DFT results

polar orthorhombic Hf0.5Zr0.5O2 (space group 29) with a cation-site Ti fraction of 6.25%, (001) film, in-plane biaxial strain -3%, a single quasi-random Hf15Zr15Ti2O64 configuration by r2SCAN+rVV10 -> Bader charge of Ti (average) 2.35 e, Bader charge of Hf (average) 2.72 e, Bader charge of Zr (average) 2.68 e, Bader charge of O (average) -1.34 e
tetragonal (P42/nmc) Hf0.5Zr0.5O2 doped with 9.38 at.% Ti (cation basis), unstressed, disorder represented by a single Zr15Hf14Ti3O64 quasirandom cell by r2SCAN+rVV10 -> Bader charge of Ti (average) 2.34 e, Bader charge of Hf (average) 2.73 e, Bader charge of Zr (average) 2.70 e, Bader charge of O (average) -1.34 e
antipolar Pbca-ZrO2 with 6.25% of the host cations replaced by titanium, polar-phase (001) in-plane lattice, ε∥ = -2%, this phase in its lowest-energy epitaxial orientation, single quasirandom Zr30Ti2O64 supercell by r2SCAN+rVV10 -> Bader charge of Ti (average) 2.35 e, Bader charge of Zr (average) 2.69 e, Bader charge of O (average) -1.33 e
monoclinic (P21/c) ZrO2 with Ti on 12.5% of the cation sites, clamped to the polar phase's (111) plane at +2% biaxial strain, in its own lowest orientation, one quasi-random Zr28Ti4O64 cell by r2SCAN+rVV10 -> Bader charge of Ti (average) 2.35 e, Bader charge of Zr (average) 2.68 e, Bader charge of O (average) -1.32 e
antipolar Pbca-Hf0.5Zr0.5O2 with 18.8% of the host cations replaced by titanium, unstressed, disorder represented by a single Hf13Zr13Ti6O64 quasirandom cell by r2SCAN+rVV10 -> Bader charge of Ti (average) 2.36 e, Bader charge of Hf (average) 2.73 e, Bader charge of Zr (average) 2.69 e, Bader charge of O (average) -1.32 e
Hf0.5Zr0.5O2 with the monoclinic P21/c structure and 12.5% cationic substitution by Ti, unstressed, disorder represented by a single Hf14Zr14Ti4O64 quasirandom cell by r2SCAN+rVV10 -> Bader charge of Ti (average) 2.35 e, Bader charge of Hf (average) 2.72 e, Bader charge of Zr (average) 2.68 e, Bader charge of O (average) -1.33 e
polar orthorhombic HfO2 (space group 29) with a cation-site Ti fraction of 6.25%, (001) film, in-plane biaxial strain +1%, a single quasi-random Hf30Ti2O64 configuration by r2SCAN+rVV10 -> Bader charge of Ti (average) 2.36 e, Bader charge of Hf (average) 2.73 e, Bader charge of O (average) -1.36 e
monoclinic (P21/c) HfO2 with Ti on 12.5% of the cation sites, clamped to the polar phase's (001) plane at 0% biaxial strain, in its own lowest orientation, one quasi-random Hf28Ti4O64 cell by r2SCAN+rVV10 -> Bader charge of Ti (average) 2.35 e, Bader charge of Hf (average) 2.72 e, Bader charge of O (average) -1.34 e
antipolar orthorhombic (Pbca) Hf0.5Zr0.5O2 with Ti on 25% of the cation sites, stress-free, one quasi-random Hf12Zr12Ti8O64 cell by r2SCAN+rVV10 -> Bader charge of Ti (average) 2.35 e, Bader charge of Hf (average) 2.73 e, Bader charge of Zr (average) 2.69 e, Bader charge of O (average) -1.31 e
non-polar orthorhombic (Pbcn) HfO2 with Ti on 25% of the cation sites, stress-free, one quasi-random Hf24Ti8O64 cell by r2SCAN+rVV10 -> Bader charge of Ti (average) 2.37 e, Bader charge of Hf (average) 2.73 e, Bader charge of O (average) -1.32 e
tetragonal (P42/nmc) HfO2 doped with 6.25 at.% Ti (cation basis), unstressed, disorder represented by a single Hf30Ti2O64 quasirandom cell by r2SCAN+rVV10 -> Bader charge of Ti (average) 2.33 e, Bader charge of Hf (average) 2.74 e, Bader charge of O (average) -1.36 e
N2TaTi [I4_1/amd], ordered phase of the alloy by r²SCAN -> mean Bader charge on titanium 1.74 e, mean Bader charge on tantalum 2.06 e, mean Bader charge on nitrogen -1.90 e
tetragonal (P42/nmc) Hf0.5Zr0.5O2 doped with 37.5 at.% Ti (cation basis), unstressed, disorder represented by a single Ti12Hf10Zr10O64 quasirandom cell by r2SCAN+rVV10 (remark: the tetragonal cell is distorted, and is tetragonal only on average) -> Bader charge of Ti (average) 2.35 e, Bader charge of Hf (average) 2.73 e, Bader charge of Zr (average) 2.69 e, Bader charge of O (average) -1.29 e
TiAl (titanium monoaluminide) [P4/mmm] by r²SCAN (remark: run without spin, though r2SCAN would give the crystal moments) -> mean Bader charge on titanium 0.76 e, mean Bader charge on aluminum -0.76 e
polar orthorhombic ZrO2 (space group 29) with a cation-site Ti fraction of 25%, unstressed, disorder represented by a single Zr24Ti8O64 quasirandom cell by r2SCAN+rVV10 -> Bader charge of Ti (average) 2.36 e, Bader charge of Zr (average) 2.69 e, Bader charge of O (average) -1.30 e
polar orthorhombic HfO2 (space group 29) with a cation-site Ti fraction of 3.12%, unstressed, disorder represented by a single Hf31TiO64 quasirandom cell by r2SCAN+rVV10 -> Bader charge of Ti (average) 2.36 e, Bader charge of Hf (average) 2.73 e, Bader charge of O (average) -1.36 e